HISS run on YGaI4 (space group C2/m), free-standing 2D crystal, 2 layers finished: theoretical band gap = 2.26 eV